harmonic transition-state theory on rev-vdW-DF2 gives the reaction Ru(EtCp)(dmpd)* → Ru(cyclo[C(CHCH3)CHCHCHCH])(dmpd)* + H* on Ru(0001) precovered with 3.8 NH per nm² (1.59 nm² cell, dmpd: 2,4-dimethylpentadienyl) (remark: this method missed its lab check on clean surfaces' barriers; may be too fast, as any rise to the separated fragments isn't counted) a log10 of the forward rate constant in s⁻¹ at 200 °C of 8.1, a log10 of the forward rate constant in s⁻¹ at 300 °C of 9.0 and a log10 of the forward rate constant in s⁻¹ at 400 °C of 9.6.